Computed values

Task: estimate the MACE-MPA-0 (machine-learned potential) result for Ge3Ta2 (C2/m).
Answer: lowest optical phonon frequency at Γ (imaginary shown as negative) 88.03 1/cm

Task: estimate the SevenNet-0 (machine-learned potential) result for Ag2AlGaO4 (P2/m).
Answer: lowest optical phonon frequency at Γ (imaginary shown as negative) 78.52 1/cm

Task: estimate the HSE06 result for Al4Co2RhRu (I4/mmm).
Answer: lowest optical phonon frequency at Γ (imaginary shown as negative) 185.7 1/cm

Task: estimate the MACE-MPA-0 (machine-learned potential) result for AlAu3BiSb (P21/m).
Answer: lowest optical phonon frequency at Γ (imaginary shown as negative) 17.06 1/cm

Q: What does MACE-MPA-0 (machine-learned potential) give for Pb4Pd (Ccce)?
A: The lowest optical phonon frequency at Γ (imaginary shown as negative) is 26.75 1/cm.

Task: estimate the PET-OMat-S (machine-learned potential) result for ScNaSnS4 (Imma).
Answer: lowest optical phonon frequency at Γ (imaginary shown as negative) 60.50 1/cm

Q: What does BEEF-vdW give for TaTl2Zn (P4/mmm)?
A: The lowest optical phonon frequency at Γ (imaginary shown as negative) is 46.70 1/cm.

Task: estimate the r2SCAN result for HfMnCoPt (Pmmm) (remark: doubtful: it relaxed to a cell whose proportions differ from the given one's by over 8%).
Answer: lowest optical phonon frequency at Γ (imaginary shown as negative) 96.05 1/cm

Task: estimate the PET-OMat-S (machine-learned potential) result for Ta3TiMn8In4 (Pm-3m).
Answer: lowest optical phonon frequency at Γ (imaginary shown as negative) 84.54 1/cm

Task: estimate the PET-MAD-S 1.6 (machine-learned potential) result for AsBi2Li4PSr4 (P-6m2).
Answer: lowest optical phonon frequency at Γ (imaginary shown as negative) 38.78 1/cm

Q: What does PET-MAD-S 1.6 (machine-learned potential) give for HgMg7S6Se2 (P3m1)?
A: The lowest optical phonon frequency at Γ (imaginary shown as negative) is 22.61 1/cm.

Task: estimate the LDA result for As2CsNa5 (Immm).
Answer: lowest optical phonon frequency at Γ (imaginary shown as negative) 27.64 1/cm